platinum gallium silicide PtGaSi in F-43m | PBEsol (remark: without LO-TO splitting) | maximum zone-center phonon frequency (no LO-TO splitting): 235 cm⁻¹
fluorite-type platinum dialuminide in Fm-3m, uniaxially strained by -2.4% along [111] | rev-vdW-DF2 (remark: without LO-TO splitting) | maximum zone-center phonon frequency (no LO-TO splitting): 296 cm⁻¹
Be2SnSiAs4 in I-4, +1.6% (110) biaxial strain | PBEsol (remark: without LO-TO splitting) | maximum zone-center phonon frequency (no LO-TO splitting): 539 cm⁻¹
orthorhombic ruthenium diboride, +0.5% (100) biaxial strain | HSE06 (remark: without LO-TO splitting) | maximum zone-center phonon frequency (no LO-TO splitting): 851 cm⁻¹